Calculated properties

1. ZrTi2MoN2 [P2/m], neutral H interstitial, 24-atom cell, from the pure elements: r2SCAN+SOC ΔEf -0.40 eV
2. tetragonal Cu2Y2Mg [P4/mbm], neutral Y self-interstitial (Y_i), 30-atom cell, from the pure elements: PBEsol (remark: doubtful) ΔEf 1.98 eV
3. Ga3PSb2 [R3], neutral Ga-on-Sb antisite (site 2 of 2), 24-atom cell, from the pure elements: SevenNet-0 (machine-learned potential) ΔEf 0.67 eV
4. Hf5MoN6 [P-6m2], neutral Hf-on-Mo antisite, 48-atom cell, from the pure elements: r²SCAN (remark: doubtful) ΔEf -4.80 eV
5. cubic Au7Pt [Fm-3m], neutral vacancy on the Pt sublattice (V_Pt), 32-atom cell, Au-rich: r²SCAN ΔEf 0.79 eV
6. orthorhombic Ga2Co3Mn [Cmmm], neutral antisite Ga on the Mn sublattice (Ga_Mn), 24-atom cell, from the pure elements: MACE-MPA-0 (machine-learned potential) ΔEf -0.44 eV
7. monoclinic Ga2ZnLa2 [C2/m], neutral interstitial H atom (H_i), 30-atom cell, from the pure elements: SG4 (remark: doubtful: it includes the strain energy of another functional's geometry) ΔEf -0.91 eV
8. Hf2IrAl3 [R-3m], neutral Hf-on-Ir antisite, 24-atom cell, from the pure elements: LDA ΔEf 2.87 eV
9. tetragonal AlGa2P3 [P-4m2], neutral vacancy on the Ga sublattice (V_Ga) (site 2 of 3), 48-atom cell, from the pure elements: LDA (remark: doubtful: it includes the strain energy of another functional's geometry) ΔEf 4.60 eV
10. rhombohedral Y5La3S8 [R-3m], neutral vacancy on the La sublattice (V_La), 32-atom cell, from the pure elements: optB86b-vdW (remark: doubtful: it includes the strain energy of another functional's geometry) ΔEf 1.98 eV
11. triclinic CuLaSrSe3 [P-1], neutral antisite Cu on the Se sublattice (Cu_Se) (3-fold site), 36-atom cell, from the pure elements: r2SCAN+SOC (remark: doubtful: it includes the strain energy of another functional's geometry) ΔEf 4.13 eV
12. monoclinic HfSi2O6 [C2/c], neutral vacancy on the O sublattice (V_O) (site 1 of 3), 36-atom cell, from the pure elements: PBEsol ΔEf 6.25 eV